DFT results

| Crystal | Space group | Case | Theory | Remark | Highest optical phonon frequency at Γ [cm^-1] |
|---|---|---|---|---|---|
| Al3NP2 | #186 | pressurized to 7.5 GPa | DFT (PBEsol) | without LO-TO splitting | 750 |
| V2BiLuO8 | #82 | - | PET-OMat-S (machine-learned potential) | without LO-TO splitting | 794 |
| RhAcH6 | #166 | (0001)-plane biaxial strain: -3% | PET-OMat-S+D3(BJ) (machine-learned potential) | without LO-TO splitting | 1975 |
| Zr2As | #129 | - | DFT (PBEsol) | without LO-TO splitting | 297 |
| InZr2N | #160 | - | DFT (PBEsol) | without LO-TO splitting | 522 |
| BeMgSe2 | #8 | - | PET-OMat-S (machine-learned potential) | without LO-TO splitting | 494 |
| CrMgBa2O6 | #139 | lattice parameters set to Sr2MgCrO6 values | PET-MAD-S 1.6 (machine-learned potential) | without LO-TO splitting | 783 |
| AlNi2Mo | #123 | - | BEEF-vdW | without LO-TO splitting | 324 |
| L12 NiPt3 | #221 | - | hybrid DFT (HSE06) | doubtful; without LO-TO splitting | 201 |
| Zn2Ag2Sr3P4 | #164 | - | PET-OMat-S (machine-learned potential) | without LO-TO splitting | 281 |
| Zr3HfN | #221 | - | PET-OMAD-S (machine-learned potential) | without LO-TO splitting | 499 |
| CsScCdI6 | P312 | - | DFT (r2SCAN) | without LO-TO splitting | 215 |
| Cu4AgZr | #216 | - | DFT (r2SCAN) | without LO-TO splitting | 323 |
| ordered In0.5Ga0.5As0.5P0.5 | #115 | -0.75% uniaxial deformation along [001] | hybrid DFT (HSE06) | without LO-TO splitting | 352 |
| PtSnS2Te2 | #10 | -3.6% uniaxial deformation along [100] | rVV10 | doubtful: it relaxed to a cell whose proportions differ from the given one's by over 8%; without LO-TO splitting | 272 |
| ordered Cd0.75Hg0.25Se | #156 | - | DFT (r2SCAN) | without LO-TO splitting | 192 |